compound; space group; functional; result
ordered RbI₀.₈Br₀.₂; Immm; r2SCAN+rVV10; CBM effective mass 0.36 m₀
PtAl₃; P2₁/m; DFT (r2SCAN); "color coordinate L* 81; CIELAB a* (+ red, − green) 2; b* (CIELAB color) -1; chroma in the CIE L*a*b* colour space 2"
SrIn₂Si₂O₈; P2₁/c; r2SCAN shifted to the HSE06 gap; "refractive index at 43° from [001] at a wavelength of 589 nm 1.67; index of refraction at 47° to the a-axis for a wavelength of 589 nm 1.68; n (E ∥ b, λ = 589 nm) 1.69"
Sc₂Br₂Cl; C2/m; r2SCAN+rVV10; energy spacing of the two uppermost valence bands 0.20 eV
Ca₄N₄Se; Pnma; DFT (r2SCAN); "Drude plasma energy ħΩ_p 1.52 eV; rms Fermi velocity ⟨v_F²⟩^(1/2) 2.08 ×10⁵ m/s; bulk resistivity × electron mean free path 46.7 ×10⁻¹⁶ Ω m²; lowest Drude plasma frequency 1.45 eV; maximum Drude plasma frequency 1.59 eV; figure of merit ρλ along the optimal transport axis 43.7 ×10⁻¹⁶ Ω m²"
CaVSi₂O₇; C2; r2SCAN+U; average vanadium spin moment with its induced spin polarisation included 1 μ_B
Cs₄TlF₅; I4; DFT (r2SCAN); "dNN(Tl–F) 2.37 angstrom; dNN(Cs–F) 2.95 angstrom"
ordered Ba₀.₅Ca₀.₅PdGa; P3̄m1; DFT (r2SCAN); "modulus of rigidity 13.6 GPa; elastic modulus 37.8 GPa; Poisson ratio (ν) 0.39; density 6.17 g cm⁻³; bulk modulus B 52.3 GPa; universal anisotropy factor AU 0.49"
Ag₄HgGe₂S₇; Cc; GW (G0W0 from r2SCAN); "quasiparticle renormalization factor Z at the VBM 0.75; Z(CBM) 0.79"
RhSnTe₄; C2/m; r2SCAN+rVV10; "EF-referenced center of mass of the occupied Te 5s partial DOS -11.15 eV; Te 5p orbital occupancy per atom 4.1; EF-referenced center of mass of the occupied Te 5p partial DOS -2.75 eV"
Sr₃P₂; Ia3̄; r2SCAN+rVV10; theoretical band gap 1.7 eV
V4W3Cr2; C2/m; DFT (r2SCAN); volume 14 Å³ per atom
tavorite-type Fe(SO4)(OH); C2/c; r2SCAN+U; "electron effective mass along [010] 12 m₀; electron effective mass along [101] 13 m₀"
ordered Fe₃Ge₀.₅Si₀.₅; P4/mmm; DFT (r2SCAN); "imaginary part of the dielectric constant due to interband transitions at 0.5 eV 49; imaginary part of the dielectric constant due to interband transitions at 0.75 eV 35; imaginary part of the dielectric constant due to interband transitions at 1 eV 26; imaginary part of the dielectric constant due to interband transitions at 1.25 eV 25; imaginary part of the dielectric constant due to interband transitions at 1.5 eV 26; imaginary part of the dielectric constant due to interband transitions at 2 eV 24"
RaNb₅O₈; P4/m; DFT (r2SCAN); DOS(EF) 0.14 per eV per atom
Th(CO3)2; C2/c; DFT (r2SCAN); formation energy per atom -2.4 eV atom⁻¹